Computed values

HSE06 predicts that an In vacancy near the interface of Al2O3 on In-terminated InP(001) (site 3.5 Å inside InP from interface 1, where the upper (001) face of InP, terminated by cations, meets Al2O3, with 4 P nearest neighbours) (remark: one site in one model; one charge is only metastable; the defect moves or rebonds away from this site; includes a wider rearrangement of the stack; this method missed its lab check) has a vertical level above valence band of InP (charge 0 to -1) of 1.81 eV, a relaxation energy after the vertical transition (charge 0 to -1) of 0.36 eV, a vertical level above valence band of InP (charge -1 to 0) of 1.07 eV, a relaxation energy after the vertical transition (charge -1 to 0) of 0.39 eV and a mass-weighted displacement ΔQ between the charge states (0/-1) of 5.7 amu^½ Å.